Calculated properties

PBEsol on rescaled r²SCAN geometries run on tantalum disilicide (TaSi2) (P6222, #180), substrate-free layer, 0.78 nm thick, parallel to the (10-10) plane, 11 atomic layers, both faces Si-terminated and cut 0.66 Å above the next Si layer finished: Fermi-level DOS per atom = 0.430 states/(eV atom)
PBEsol run on nickel (Ni) (Fm-3m, #225), suspended 0.47 nm diameter [111]-oriented nanowire, 10 atoms per repeat (remark: a lower magnetic state may have been missed) finished: Fermi-level DOS per atom = 1.58 states/(eV atom)